DFT results

* gaseous SiHCl2, name: dichlorosilyl radical: r2SCAN-D4//ωB97X-D3(BJ) (remark: this method's mean absolute error is over its lab check's limit) electron affinity (adiabatic) 2.13 eV
* gaseous VI, name: vanadium monoiodide: PBE0-D3(BJ)//ωB97X-D3(BJ) (remark: not checked against measurements; a ground state's spin is unsure) electron affinity (adiabatic) 1.07 eV
* gaseous Ir(dmae)2, name: bis(2-dimethylaminoethoxo)iridium: ωB97M-V//ωB97X-D3(BJ) (remark: not checked against measurements; more diffuse functions might bind the anion more; the ion is at best metastable) electron affinity (adiabatic) -0.13 eV, vertical detachment energy of the anion 0.11 eV
* gaseous CCl3O, name: trichloromethoxy radical: CCSD(T)//ωB97X-D3(BJ) electron affinity (adiabatic) 4.85 eV